{"formula": "RuAsP", "sg": "P2_1/c", "xc": "r²SCAN", "electronic dielectric constant": 18.58}